Q: What does DFT (r2SCAN) give for the (001) SrRhIrGa2 surface (I-4m2) (a half-occupied layer of Sr termination above Ga)?
A: The outward relaxation of surface Sr atoms relative to the slab center is -0.25 Å.

Task: estimate the hybrid DFT (HSE06) result for a Sc_{Hf}-S_{O} pair in monoclinic hafnium dioxide (remark: S_O–Sc_Hf(+5) may not be converged; a level of S_O–Sc_Hf may be missing).
Answer: (+3/+5) thermodynamic transition level above the valence band edge 1.31 eV and (+3/+5) thermodynamic transition level below the conduction band edge 4.38 eV

Q: What does DFT (r2SCAN) give for the (101) MgP2 surface (P43212) (Mg (out of MgP) termination above P (out of MgP) and P, from the bulk band edges)?
A: The electron affinity χ is 3.48 eV.

Q: What does DFT (r2SCAN) give for the (10-1) surface of Nb3S5 (P1) (ending in 5 S over 5 Nb, 5 S and Nb)?
A: The E_vac − EF is 6.14 eV.